DFT results

We ran DFT (r2SCAN) on the (0001) surface plane of NiGeO3 [R-3, No. 148] (4.5 Å slab) and found that its calculated bandgap energy is 2.1 eV.